Task: estimate the ωB97M-V/SMD//B3LYP-D4 result for the intermediate in the aqueous cleavage of the Al-Sb bond of AlCl2(H2O)-SbH2 (a cluster model of AlSb) by OH⁻ (3 further explicit waters, etchant at 1 mol/L, hydrolysis; at this point: with the bond broken and no new group other than water on the metal).
Answer: IAO partial charge of the central Al 1.25 e and net atomic charge of the leaving Sb from IAO population analysis -0.51 e

Task: estimate the ωB97M-V/SMD//B3LYP-D4 result for the 2nd TS for Al-As cleavage with OH⁻(aq) as the etching species and the Al(OH)₂(H₂O)-AsH₂ cluster standing in for AlAs (3 further explicit waters, etchant at 1 mol/L, hydrolysis; at this point: H transfer).
Answer: IAO partial charge of the central Al 1.53 e and net atomic charge of the leaving As from IAO population analysis -0.46 e